Compound & Symmetry & System & Functional & Remark & Result \\
\hline
a 5-layer stack of WS2 in AbA BaB AbA BaB AbA stacking & - & sites lettered from the bottom, anions in capitals & rev-vdW-DF2 & not checked against measurements & mean on-site electrostatic potential of layer 2 with respect to that of layer 1 (layers labeled from the bottom) 8.1 mV; mean on-site electrostatic potential of layer 3 with respect to that of layer 2 (layers labeled from the bottom) 0.1 mV; mean on-site electrostatic potential of layer 4 with respect to that of layer 3 (layers labeled from the bottom) -0.1 mV; mean on-site electrostatic potential of layer 5 with respect to that of layer 4 (layers labeled from the bottom) -8.1 mV \\
amorphous mixed oxide of indium, gallium and zinc in the atomic proportions 1:1:4 & - & O atom (bonded to 3 Zn at 1.88 to 1.99 Å), quenched structure 4, no defects & r2SCAN with semicore states & such values missed their lab check; a learned potential made the glass & ¹⁷O QCC (C_Q) 4.16 MHz \\
amorphous mixed oxide of indium, gallium and zinc in the atomic proportions 1:4:1 & - & In atom (bonded to 5 O; to 6 O without the defect; 2.82 Å from the defect) at an O vacancy (charge +2; the missing O was bonded to 1 In and 2 Ga; nearest metals Ga at 1.7 Å, Ga at 2.1 Å, In at 2.8 Å, Zn at 3.0 Å and Ga at 3.4 Å) & LAK on r2SCAN geometries & such values missed their lab check, which had only other elements; a learned potential made the glass & C_Q (e²qQ/h) of ¹¹⁵In -257 MHz \\
SiH$_4$ on amorphous SiO$_2$ with 2.1 trimethylsiloxy (OSiMe3) and 2.1 OH groups per nm² & - & molecular adsorbate, areal density 0.69 nm⁻² & RPA+rSE@PBEsol//r2SCAN+rVV10 & not checked against measurements; distant slab atoms move, so it may depend on the cell's size; one small patch, and a learned potential made the glass; the surface is metastable, as it has a lower form & energy of adsorption, negative when adsorption is favorable -0.32 eV \\
TaCl$_3$⁺ + I + 2e⁻ channel in electron ionization of gaseous TaCl$_3$I & - & - & PBE0-D3(BJ)//ωB97X-D3(BJ) & not checked against measurements & thermodynamic threshold energy at 0 K 10.55 eV \\
single Ni atom on a free-standing 1H-MoS$_2$ sheet one layer thick, with one S vacancy on its upper face, stretched 4% biaxially & - & as adsorbed, bottom-side approach & r2SCAN+rVV10 & - & Bader charge on the Ni atom 0.43 e; Hirshfeld-partitioned spin magnetization on Ni 0.00 μ_B; total spin magnetic moment 0 μ_B; closest Ni–S distance 2.12 Å; closest Ni–Mo distance 2.45 Å \\
RuAl & Pm-3m & free-standing (100) slab, 1.94 nm thick,, conduction along [010] at 300 K, 13 layers of atoms, each face ending in aluminum & RPBE on rescaled r2SCAN geometries & not checked against measurements & G$_{ball}$/W (ΔE$_F$ = -0.2 eV) 30.6 G₀/nm; G$_{ball}$/W (ΔE$_F$ = -0.1 eV) 28.1 G₀/nm; G$_{ball}$/W (ΔE$_F$ = +0.1 eV) 21.9 G₀/nm; G$_{ball}$/W (ΔE$_F$ = +0.2 eV) 18.2 G₀/nm \\
Si$_2$N$_2$O & Cmc2$_1$ & substitutional Cu on the Si site, charge 0, spin 3/2, about C1 symmetry, nucleus: Cu with 1 O at 1.81 Å and 3 N at 1.87 to 1.89 Å, part of the defect and with the most spin & DD-PBE0 on HSE06 geometries & not checked against measurements & nuclear quadrupole coupling constant e²qQ/h of ⁶³Cu 56.7 MHz \\
the reaction TaH3(Cp)* → TaH3* + (Cp)* on N-terminated ε-TaN(10-11) & - & - & rev-vdW-DF2 & this method missed its lab check; a much lower path may exist; DFT didn't follow the whole path & forward activation barrier from the adsorbed reactant 1.83 eV \\
bare (-111) surface of monoclinic ZrO$_2$ & - & surface Zr atom (bonded to 6 O, and to F of the adsorbate; 0.9 Å below the adsorbate-free surface's top heavy atom; one of 3 alike) beside reacted WF6 (split into F5W (on O and Zr) and F (on Zr)), surface coverage 0.75 nm⁻² & HSE06 ΔSCF on r2SCAN+rVV10 geometries & its lab check passed, but had no case like this; its calibration, in a metal, may not carry over; other products may be lower; less sure for a transition metal in a compound & Zr 3d5/2 binding energy (referenced to the vacuum level of the adsorbate-free surface, calibrated to one measured line) 187.07 eV \\
GaN & P63mc & Se on N's site at the prismatic stacking fault on (11-20), with a shift of 1/2[1-101], charge +1 & r2SCAN & - & QTAIM charge of Se in the site adjacent to the fault plane -0.96 e; d$_{NN}$(Se), site closest to fault plane 2.304 Å; Q$_{Bader}$(Se), far from the fault -0.93 e; shortest interatomic distance to Se at a site far from the fault 2.321 Å \\
InGaZnO$_4$ & P2/m & substitutional Li on the Zn site complexed with an In monovacancy, cation-ordered model, 6-fold O-coordinated In site, mean neighbour distance 2.19 Å, spin moment 2 μB at charge -2 and 1 μB at charge -3 & r2SCAN & one charge is never the lowest (negative U); the pair isn't bound at some charges; from an extrapolated curve; such values missed their lab check & reorganisation energy λ for q = -2, starting at the q = -3 equilibrium geometry 0.36 eV; Huang–Rhys factor S for relaxation in charge state -2 from the geometry of charge state -3 8.1 \\
adsorbed W(CH$_3$)$_4$ on W(110) & - & - & rev-vdW-DF2 & this method missed its lab check & formation energy with W(s), CH$_4$(g) and H$_2$(g) as reference states 1.95 eV \\
*CH$_2$CCH$_2$ → *CH$_2$CCH + *H on the Al/Ir-terminated IrAl(110) facet & - & - & RPBE//rev-vdW-DF2 & - & forward activation barrier from the adsorbed reactant 0.54 eV; transition-state energy relative to the gas-phase reactant -0.27 eV \\
reaction MoF$_6$(g) + 7/4 Si$_2$H$_6$(g) → MoSi$_2$(s) + 3/2 SiF$_4$(g) + 21/4 H$_2$(g) & - & - & RPBE//rev-vdW-DF2 & this method missed its lab check, putting depositions too far uphill & ΔE$_{elec}$ of reaction -7.42 eV; reaction Gibbs energy at 200 °C with all gaseous species at partial pressures of 1 bar -9.40 eV; reaction Gibbs energy at 300 °C with all gaseous species at partial pressures of 1 bar -9.77 eV; reaction Gibbs energy at 400 °C with all gaseous species at partial pressures of 1 bar -10.15 eV \\
GaSb & - & substitutional Hf on the Ga site & G₀W₀@r2SCAN + r2SCAN+rVV10 relaxation energies & an unsure finite-size correction; spin-orbit coupling matters here, and is left out; less sure for a partly filled d or f shell; a charge may not be stable; not converged with the cell's size; not checked against measurements & (+1/0) thermodynamic transition level above the valence band edge 0.89 eV \\